Pd (Fm3̄m, #225), bound vacancy–chlorine pair, Cl adjacent to 12 Pd
functional: r2SCAN
remark: run without spin, though r2SCAN would give the crystal moments
shortest chlorine-palladium distance: 2.48 Å
off-center displacement of Cl from the vacancy at the nearest ideal Pd site: 0.45 Å